DFT results

Crystal, System, Theory, Remark, "Solute segregation energy, referenced to a substitutional site in bulk WSi₂ (negative values favour segregation) [eV]"
C11b WSi₂ with Sb substituted on Si sites at the (112)[11̄0] symmetric tilt grain boundary, "substituting for Si on the boundary plane, one solute atom per 0.82 nm²", DFT-r2SCAN, not checked against measurements; the solute relaxes over 1 Å off that site, -1.06